First-principles data

Task: estimate the DFT-r2SCAN result for the Zr-In compound ZrIn2 (I4_1/amd).
Answer: energy below which phonons contribute half of the electrical resistivity at 77 K 13 meV

Q: What does r2SCAN+SOC give for holes in CdZn4Se4S (Imm2)?
A: The Seebeck coefficient (1e+18 cm⁻³ doping, 600 K) is 613 μV/K, the Seebeck coefficient (1e+19 cm⁻³ doping, 600 K) is 416 μV/K, the Seebeck coefficient (1e+20 cm⁻³ doping, 600 K) is 230 μV/K and the Seebeck coefficient (1e+21 cm⁻³ doping, 600 K) is 95 μV/K.

Task: estimate the r2SCAN+rVV10 result for rubidium sodium lead arsenide (RbNaPb2As2) (P3m1) (calculated at 300 K).
Answer: 50% quantile of the κL-weighted phonon frequency distribution for a 100 nm grain size 36 cm^-1 and 90% quantile of the κL-weighted phonon frequency distribution for a 100 nm grain size 58 cm^-1

Q: What does r2SCAN+rVV10 give for Ca6N2Te3 (R-3c) (at 300 K)?
A: The median mean free path Λ of thermal energy carriers is 34 nm, the v_median of heat-carrying phonons is 2.7 km s⁻¹ and the τ_median of heat-conducting phonons is 11 ps.

Task: estimate the DFT-r2SCAN result for MgGeB2O6 (C2/c) (at 300 K).
Answer: third-order force as a percentage of the second-order force for classical thermal displacements 11, four-phonon percentage of the total scattering rate of heat-carrying phonons 3 and percentage contribution of tunneling to thermal conductivity 4

Task: estimate the DFT-r2SCAN result for potassium hexahydridoplatinate (Fm-3m).
Answer: highest polar LO phonon frequency 1817 cm^-1

Task: estimate the r2SCAN+U+rVV10 result for magnesium cobalt chloride (Mg3CoCl8) (R-3m) (calculated at 300 K).
Answer: median speed of the phonons responsible for heat conduction along the hardest heat-flow direction 1.6 km s⁻¹ and median lifetime of phonons carrying heat along the worst-conducting direction 18 ps

Task: estimate the r2SCAN+SOC result for holes in RbBiF6 (R-3) (remark: The holes are so heavy that they may hop rather than move in bands, which the calculation assumes).
Answer: Seebeck coefficient (1e+18 cm⁻³ doping, 300 K) 876 μV/K, Seebeck coefficient (1e+19 cm⁻³ doping, 300 K) 678 μV/K, Seebeck coefficient (1e+20 cm⁻³ doping, 300 K) 480 μV/K and Seebeck coefficient (1e+21 cm⁻³ doping, 300 K) 281 μV/K

Task: estimate the DFT-r2SCAN result for barium tungsten molybdenum oxide (Ba2WMoO8) (I-4).
Answer: highest polar LO phonon frequency 907 cm^-1

Q: What does r2SCAN+SOC give for the La-Co-Al compound LaCoAl4 (Pmma) (remark: The undoped crystal's own electrons and holes change the coefficient by 10 μV/K or more up to 10²⁰ per cm³ at 300 K, up to 10²¹ at 600 K and up to 10²¹ at 900 K, and the second set's often at heavier doping and lower temperature too. Those values, of which some even have their sign reversed, hang on the overlap, and on giving electrons and holes the same relaxation time. HSE06 gives these bands no gap)?
A: The Sa (undoped, 300 K) is -8 μV/K, the Sa (undoped, 600 K) is -22 μV/K, the Sa (undoped, 900 K) is -27 μV/K, the intrinsic Seebeck coefficient along the b axis at 300 K is 3 μV/K, the intrinsic Seebeck coefficient along the b axis at 600 K is 2 μV/K and the intrinsic Seebeck coefficient along the b axis at 900 K is 4 μV/K.

Q: What does r2SCAN+rVV10 give for barium lutetium indium selenide (Ba2LuInSe5) (Cmc2_1) (calculated at 300 K)?
A: The median group velocity of heat-carrying phonons along the direction of highest thermal conductivity is 1.3 km s⁻¹ and the median lifetime of heat-carrying phonons along the direction of highest thermal conductivity is 11 ps.

Q: What does r2SCAN+rVV10 give for BaBi2F12 (P-1)?
A: The root mean square displacement (RMSD) of Ba along the crystallographic a axis at 298 K is 0.115 Å, the rms displacement u_rms of Ba along [010] at T = 298 K is 0.110 Å, the Ba c-axis RMS displacement at 298 K is 0.116 Å, the root mean square displacement (RMSD) of Bi along the crystallographic a axis at 298 K is 0.106 Å, the rms displacement u_rms of Bi along [010] at T = 298 K is 0.101 Å and the Bi c-axis RMS displacement at 298 K is 0.100 Å.

Task: estimate the r2SCAN+SOC result for sodium strontium arsenide (NaSrAs) (P-62m).
Answer: Sa (undoped, 900 K) -751 μV/K and Seebeck coefficient along c at zero doping and T = 900 K -475 μV/K

Task: estimate the DFT-r2SCAN result for silver tin fluoride (Ag6SnF12) (R-3).
Answer: 1D u_rms(Ag) at 298 K 0.142 Å, 1D u_rms(Sn) at 298 K 0.113 Å and 1D u_rms(F) at 298 K 0.179 Å

Task: estimate the DFT-r2SCAN result for calcium bismuth hafnium oxide (CaBi2HfO6) (R3).
Answer: lattice vibrational free energy at 50 K 52 meV per atom, lattice vibrational free energy at 100 K 49 meV per atom, lattice vibrational free energy at 200 K 36 meV per atom, lattice vibrational free energy at 298 K 14 meV per atom, lattice vibrational free energy at 600 K -93 meV per atom and lattice vibrational free energy at 1000 K -291 meV per atom

Task: estimate the HSE06+SOC result for mercury tin sulfide (HgSnS) (P2_1/m).
Answer: Seebeck coefficient S of the undoped material at 300 K 48 μV/K, Seebeck coefficient S of the undoped material at 600 K 51 μV/K and Seebeck coefficient S of the undoped material at 900 K 32 μV/K